Computed values

| Crystal | Symmetry | System | Theory | Result |
|---|---|---|---|---|
| Ba2TiNbSe6 | P-3m1 | on the lattice of Ba2TiNbS6 | DFT-PBEsol | mean nearest-neighbor separation 2.686 Å; average Se-site bond length (2 nearest neighbors) 2.528 Å |
| Li$_{2}$RhAl | F$\bar{4}$3m, #216 | using the Li$_{2}$RhGa cell parameters | DFT-PBEsol | mean nearest-neighbor separation 2.561 Å; average Al-site bond length (8 nearest neighbors) 2.561 Å |
| MgPbSSe | R3m, #160 | (11$\bar{2}$0) in-plane biaxial strain of -2.4%, no out-of-plane cell relaxation | DFT-PBE | mean nearest-neighbor separation 2.721 Å; distance from selenium to the closest atom in its first coordination shell 2.724 Å; maximum first-shell bond length around selenium 3.004 Å |
| GaB$_{3}$N$_{2}$As$_{2}$ | Pmm2, #25 | using the GaB$_{3}$N$_{2}$P$_{2}$ cell parameters | rVV10 | mean nearest-neighbor separation 1.608 Å; average first-shell bond length around the As site 1.922 Å |